{"formula": "Sc2SiTe", "sg": "R-3m", "xc": "r2SCAN+rVV10", "density [g cm⁻³]": 4.45, "E_hull (compound itself excluded from the hull) [meV per atom]": 48, "cohesive energy per atom [eV per atom]": 5.02, "density of states at the Fermi level [per eV per atom]": 0.15}
{"formula": "zinc-blende indium monobismuthide", "xc": "DFT (PBEsol)", "ΔH_f [eV per atom]": 0.05}
{"formula": "SrLaTe2", "sg": "R-3m", "xc": "DFT (PBEsol)", "modulus of elasticity in shear [GPa]": 25, "Young's modulus E [GPa]": 63}
{"formula": "Y₃Sb₂Te", "sg": "No. 139", "xc": "DFT (r2SCAN)", "B_0 [GPa]": 65}
{"formula": "InNbS₂", "sg": "No. 187", "xc": "r2SCAN+rVV10", "ΔH_f [eV per atom]": -1.06}
{"formula": "Bi₂Mg₄O₉", "sg": "No. 165", "xc": "DFT (r2SCAN)", "r2SCAN Boltzmann-transport lattice thermal conductivity κ_l along the best-conducting direction at 300 K [W/(m K)]": 9.07}
{"formula": "In₃S₄", "sg": "No. 227", "xc": "G0W0 from r2SCAN", "reduction in band dispersion at E_F by G₀W₀ corrections to r²SCAN [%]": -8, "occupied bandwidth from G₀W₀ on top of r²SCAN [eV]": 2.08, "G_0W_0(r²SCAN) QP spectral weight Z at the Fermi energy": 0.678}
{"formula": "Ti8ON4", "sg": "P-4m2", "xc": "DFT (r2SCAN)", "density [g cm⁻³]": 5.05, "E_hull (compound itself excluded from the hull) [meV per atom]": 53, "cohesive energy per atom [eV per atom]": 6.26, "density of states at the Fermi level [per eV per atom]": 0.60}